Computed values

Q: What does DFT-r2SCAN give for Hf3Ir4Sc [Pmmm, orthorhombic]?
A: The small-sphere absorption in water over the 400–700 nm range is 14 μm²/μm³ and the small-sphere absorption in water over the 700–1350 nm range is 5.8 μm²/μm³.

Task: estimate the DFT-r2SCAN result for Ba2InO6Pd [Fm-3m, cubic].
Answer: small-sphere absorption in water over the 400–700 nm range 13 μm²/μm³ and small-sphere absorption in water over the 700–1350 nm range 3.0 μm²/μm³